Computed values

amorphous ternary oxide containing gallium and zinc in a mole ratio of 1 to 2, Zn atom (bonded to 5 O; to 4 O without the defect; 3.46 Å from the defect) at an O vacancy (charge +2; the missing O was bonded to 1 Ga and 3 Zn; nearest metals Ga at 1.8 Å, Zn at 2.2 Å, Zn at 2.3 Å, Zn at 2.3 Å and Zn at 3.1 Å)
functional: HSE06 on r2SCAN geometries
remark: such values missed their lab check; a learned potential made the glass
quadrupole coupling C_Q of ⁶⁷Zn: 15.5 MHz

LaF$_3$ (0001), ligand transfer F* + CCl4 → Cl* + CFCl3, which hands Cl to a top La atom (originally bonded to 9 F), 1.33 nm² slab cell
functional: r2SCAN+rVV10
remark: this method missed its lab check on barriers; a lower path may exist; other bonds change too
activation barrier (from the adsorbed state): 1.68 eV
transition-state energy (relative to the separated reactants): 1.12 eV
reverse barrier (from the adsorbed products): 2.00 eV
overall barrier (largest rise from any state to a later one, desorption included): 1.68 eV

bare (100)-oriented copper surface, Mo atom (in C5MoO5; bonded to 5 C, and to 4 Cu of the surface) of reacted Mo(CO)6 (split into C5MoO5 (on Cu) and CO (on Cu)), coverage 0.99 × 10¹⁴ cm⁻²
functional: r2SCAN ΔSCF on r2SCAN+rVV10 geometries
remark: its lab check passed, but had no case like this; its calibration, in a metal, may not carry over; other products may be lower; less sure for a transition metal in a compound
core-level Mo 3d5/2 binding energy (from the Fermi level, calibrated to one measured line): 228.00 eV

reaction SiH3N(CH3)2* → SiH2N(CH3)2* + H* on Si-terminated MnP-type RhSi(011) (axes b < a < c) precovered with 3.8 CH2CHCH2 per nm², slab cell with a surface area of 1.58 nm²
functional: optB88-vdW//rev-vdW-DF2
remark: the same calculation in rev-vdW-DF2 missed its lab check on clean surfaces' barriers; the layer rearranges into a higher form than its reference, and a lower one may exist; an adsorbed state may be short-lived; it may split as it lands; the layer has a lower arrangement that the search missed
activation barrier from the adsorbed reactant: 0.02 eV

reaction AlH2(iPr-amd)* → AlH(iPr-amd)* + H* on Al-terminated NiAl(100), iPr-amd: N,N'-diisopropylacetamidinate
functional: optB88-vdW//rev-vdW-DF2
remark: the same calculation in rev-vdW-DF2 missed its lab check; the barrier may be far too high, as the path may not begin at the reactant's lowest pose
activation barrier from the adsorbed reactant: 0.57 eV
energy of the transition state relative to the gas-phase reactant: -2.59 eV

gaseous Rh(acac), name: (acetylacetonato)rhodium
functional: CCSD(T)//ωB97X-D3(BJ)
remark: not checked against measurements; a ground state's spin is unsure
vertical ionization energy: 7.06 eV
adiabatic ionization energy: 6.93 eV

4H-SiC (space group P6$_3$mc), phosphorus dopant on a silicon site paired with a magnesium dopant on a silicon site (PSi–MgSi), 4H polytype, charge -1, C1 symmetry, local vibrational mode: the highest of 2, mostly of atoms other than the defect's P
functional: HSE06 at r2SCAN's lattice
remark: may lie within the host's longitudinal optical band
harmonic wavenumber: 979 cm-1

reaction Ni(iPr-dad)* → Ni(CH3CH(CH3)NCHCHNC(CH3)CH3)* + H* on Al-terminated Ni2Al3(10-11), iPr-dad: 1,4-diisopropyl-1,4-diazabutadiene
functional: rev-vdW-DF2
C-H distance in the transition state (breaking bond): 1.72 Å
magnitude of the transition state's imaginary frequency (rigid slab): 487 cm-1
net Bader charge on the adsorbate in the transition state: -2.69 e
zero-point correction to the forward barrier: -0.17 eV

GaSb, gallium-on-antimony antisite defect (GaSb), energetically preferred configuration in each charge state
functional: r2SCAN meta-GGA
remark: not checked against measurements
lowest principal value of the elastic dipole (positive if it expands the crystal) (charge -1, Fermi level at the valence band top): -7.4 eV
middle principal value of the elastic dipole (positive if it expands the crystal) (charge -1, Fermi level at the valence band top): -1.4 eV
highest principal value of the elastic dipole (positive if it expands the crystal) (charge -1, Fermi level at the valence band top): -1.4 eV

HfZrO4 (space group P-1), Ca on Hf's site, an ordered alloy
functional: r2SCAN with HSE06 band edges + a polaron self-interaction correction
remark: a charge may not be stable; the host's gap may be too narrow; the carriers probably lie mostly on the host's atoms
transition level above valence band (0/-1): 1.08 eV
transition level below conduction band (0/-1): 4.30 eV
transition level above valence band (-1/-2): 1.11 eV
transition level below conduction band (-1/-2): 4.27 eV

monoclinic ZrO$_2$, tantalum dopant on a zirconium site (TaZr), charge 0, spin 1/2, about C1 symmetry, nucleus: Zr with 7 O at 2.06 to 2.27 Å, 3.47 Å from the atom with the most spin
functional: HSE06 hybrid DFT
net spin on the atom (in its Voronoi cell): 0.011 electrons
net s spin on the atom (in its PAW sphere): 0.001 electrons
net d spin on the atom (in its PAW sphere): 0.008 electrons

α-cristobalite SiO$_2$(101) surface with 4.9 single silanol groups per nm², V atom (in ClHO2V; bonded to 2 O and Cl, and to O of the surface) of the adsorbed product of the step O-VOCl2* + H2O → O-VOCl(OH)* + HCl (earlier: VOCl3 binds at O-H and loses Cl as HCl), coverage 0.61 × 10¹⁴ cm⁻²
functional: r2SCAN+rVV10
remark: the product may have lower forms
shortest bond length V-O: 1.57 Å
longest bond length V-O: 1.76 Å
bond length V-Cl: 2.16 Å
bond length V-O (to the surface): 1.75 Å
height above the adsorbate-free surface's top heavy atom: 1.5 Å